Simulation summary

Crystal & Symmetry & Theory & Closest V–Cl contact distance [Å] & Closest Fr–Cl contact distance [Å] \\
\hline
hexagonal VFrCl$_{3}$ & P6$_{3}$/mmc & r2SCAN+U+rVV10 & 2.49 & 3.65 \\